Q: What does r²SCAN give for Ti5Al2C3 MAX phase?
A: The atomic volume is 13.2 Å³ per atom.

Q: What does GGA-PBEsol give for Pd8Sn2Bi in C2/m, No. 12 (-1.6% uniaxial deformation along [100])?
A: The density of states within about 0.4 eV of the Fermi energy is 0.474 states/eV per atom, the energy difference ΔE with respect to the unstrained lattice is 1.184 meV atom⁻¹ and the uniaxial stress (tension positive) is -1.347 GPa.

Q: What does GGA-PBEsol give for GaSbSe3 in Cc, No. 9 (remark: doubtful)?
A: The harmonic mean of the directional hole effective masses is 0.963 mₑ.

Task: estimate the HSE03 result for Pu3Sn in P4mm (+1.5% biaxial strain in the (100) plane).
Answer: net spin moment 0.00 μ_B/atom

Task: estimate the r2SCAN+rVV10 result for CdSiN2 in P-6m2.
Answer: density of states within about 0.2 eV of the Fermi energy 0.480 states/eV per atom and average Fermi velocity 3.974 10⁵ m/s

Q: What does r²SCAN give for Rb2ZnS2 in Ibam, No. 72?
A: The atomic volume is 28.9 Å³ per atom.

Q: What does r²SCAN give for MnS2 in Fd-3m?
A: The mass density is 3.550 g/cm³, the average nearest-neighbour interatomic distance is 2.345 angstrom, the lattice parameter a is 9.622 angstrom and the average of the 6 shortest interatomic distances from the Mn site is 2.345 angstrom.
Experiment gives MnS2 (cubic, Pa-3) a density of 3.463 g/cm³.

Q: What does r2SCAN+rVV10 give for HfZrVSe6 in P312?
A: The net spin moment is 0.13 μ_B/atom.

Q: What does GGA-PBEsol give for YLu3Cu4C4 in Cmmm, No. 65?
A: The ΔHf is -0.21 eV atom⁻¹.

Q: What does GGA-PBEsol give for NpCuSbO in P4/nmm, No. 129 ([110]–[001] shear strain: +5.4%)?
A: The calculated energy gap is 0.00 eV.

Q: What does TM give for Ag2CuAlTe4 in I-4, No. 82?
A: The density of states within about 0.2 eV of the Fermi energy is 0.704 states/eV per atom.

Q: What does MACE-MPA-0 (machine-learned potential) give for CrPd5Cu2 in I4/mmm, No. 139 (remark: not the ground state; without LO-TO splitting)?
A: The highest phonon wavenumber at q = 0 (without LO–TO splitting) is 203 cm⁻¹.